First-principles data

Crystal & Space group & Theory & Result \\
\hline
Cl$_{12}$Cs$_{4}$RhSb & P4/mmm & HSE06 hybrid DFT & calculated min. direct gap 1.17 eV \\
F$_{2}$MnO & P6/mmm & r2SCAN+U & net magnetization 0.75 μB/atom \\
Br$_{2}$CO$_{2}$ & P2$_{1}$/c & r2SCAN+rVV10 & net magnetization 0.00 μB/atom \\
Mn$_{2}$Ni$_{3}$Sb$_{3}$Ti & Imm2 & r2SCAN meta-GGA & V/N 17.2 Å³/atom \\
Al$_{2}$IrTh$_{6}$ & I4/m & DFT (PBE) & D$_{calc}$ 11.11 g/cc; signed distance to the hull of all other phases (positive above) 35 meV/atom; atomization energy per atom 6.13 eV/atom; density of states at the Fermi energy 1.14 per eV per atom \\
TlNp2O6 & P4/nmm & r2SCAN meta-GGA & V/N 17.4 Å³/atom \\
CoNb2S4 & Pc & r2SCAN+rVV10 & site magnetic moment (max.) 1.89 μB; saturation magnetization 0.00 T; magnitude of the spin polarisation of the Fermi-level density of states 0.0 %; energy of the lowest non-ferromagnetic order relative to the ferromagnetic state -55 meV per magnetic atom \\
NdO$_{2}$Rb & R-3m & r2SCAN meta-GGA & D$_{calc}$ 5.75 g/cc; signed distance to the hull of all other phases (positive above) -109 meV/atom \\